Crystal & Space group & Case & Theory & Remark & Result \\
\hline
ordered In₀.₈Ga₀.₂Sb₀.₄As₀.₆ & Cm & - & r²SCAN & - & average nearest-neighbor distance at the 4-coordinate Sb site 2.757 Å \\
ZnY & Pm-3m & on the lattice of MgY & GGA-PBEsol & without LO-TO splitting & highest optical phonon frequency at Γ 96 1/cm \\